Calculated properties

Formula; Symmetry; System; Theory; N(E) within ~0.2 eV of EF [states/eV per atom]
Pt2Rh; I4_1/amd, tetragonal; (001) surface plane, slab thickness = 17.4 Å; DFT (PBEsol); 1.798